transition-state theory on HSE06-D3(BJ)//r2SCAN+rVV10 predicts that (cyclopentadienyl)tris(dimethylamido)hafnium adsorbed on a full inhibitor layer of 1-octanethiol (bound by OctSH + OH* → C8H17S* + H2O; 4.2 per nm²), less one molecule per cell, on OH-terminated amorphous HfO$_2$ (6.7 OH nm⁻²) (1.19 nm² surface unit cell, gas-phase pressure of 10 Pa) (remark: not checked against measurements; one patch of a glass that a learned potential made; with estimated vibrations) has a log10 of the equilibrium fractional coverage by the intact molecule, ignoring reactions (250 °C) of -7.8.

transition-state theory on optB88-vdW//r2SCAN+rVV10 gives MoCl5 adsorbed on α-cristobalite SiO2(101) with 4.9 OCH3 per nm² (1.63 nm² cell, gas at 10 Pa) (remark: not checked against measurements) a log10 of the equilibrium fractional coverage by the intact molecule, ignoring reactions (250 °C) of -6.0.

transition-state theory on optB88-vdW//r2SCAN+rVV10 predicts that tetrakis(ethylmethylamido)hafnium adsorbed on Ru(0001) surface with a full monolayer of hydrogen adsorbed at fcc sites (1.01 nm² surface unit cell, gas-phase pressure of 10 Pa) (remark: not checked against measurements; another reaction may be faster; crowded by its periodic images) has a log10 of the equilibrium fractional coverage by the intact molecule, ignoring reactions (250 °C) of -2.4.

transition-state theory on optB88-vdW//r2SCAN+rVV10 predicts that MoCl5 adsorbed on a full inhibitor layer of butylamine (bound by BuNH2 → C4H10N* + ½ H2; 5.6 per nm²), less one molecule per cell, on bare TiN(100) (1.78 nm² cell, gas at 10 Pa) (remark: not checked against measurements; with estimated vibrations) has a log10 of the equilibrium fractional coverage by the intact molecule, ignoring reactions (400 °C) of 0.0.